LiAl(CN$_2$)$_2$ in C2/m | LDA | ΔH$_f$: -0.72 eV per atom
Rb2UTiO6 in R3m | r2SCAN | cell volume per atom: 13.9 Å3/atom
ScNi$_4$B in P6/mmm | r2SCAN | D$_{calc}$: 7.03 g/cm3 | formation energy with respect to competing phases: 12 meV/atom | E$_{coh}$: 5.25 eV per atom | D(E$_F$): 0.42 per eV per atom
Cs2HgCdBr6 in P-3m1 | DD-r2SCANH with spin-orbit coupling | computed E$_{gap}$: 4.04 eV
La2GeSe in P4/mmm | phonons alone in PBEsol, at 300 K | electron λ$_{mfp}$(300 K): 13.7 nm
VNi$_2$Ir in Pmmn | r2SCAN | magnetic moment: 0.02 μB per atom
CsCoTi$_2$O$_6$ in P-31m | r2SCAN+rVV10 | ΔH$_f$: -2.65 eV per atom
Cd2ZnO3 in Cmc21 | r2SCAN with independent particles and r2SCAN's gap, where absorption reaches 1 per μm | photon energy at α = 1 × 10⁴ cm⁻¹: 0.43 eV
TlBiS$_2$ in R-3m | HSE06 | computed minimum vertical gap between the valence and conduction bands: 0.83 eV | bandgap calculated with spin–orbit coupling (SOC): 0.26 eV [experiment: band gap 0.4 eV]
CrTh$_2$TiN$_6$ in R3 | r2SCAN | ΔH$_f$: -1.35 eV per atom
YScCl$_3$ in C2/m | evGW0 from PBE | minimum direct band gap (evGW0): 1.54 eV
SbAs in P6$_3$mc | HSE06+D3 | ΔH$_f$: 0.20 eV per atom
zinc-blende SnSb | r2SCAN+rVV10 | ΔH$_f$: 0.27 eV per atom
TaPtGe in Pnma | r2SCAN | D$_{calc}$: 15.55 g/cm3 | formation energy with respect to competing phases: 93 meV/atom | E$_{coh}$: 6.28 eV per atom | D(E$_F$): 0.45 per eV per atom
HfGe$_3$ in Cmcm | LDA | D$_{calc}$: 9.55 g/cm3 | D(E$_F$): 0.26 per eV per atom
Na$_4$MgCr$_3$O$_{12}$ in Ia-3 | r2SCAN | magnetic moment: 0.00 μB per atom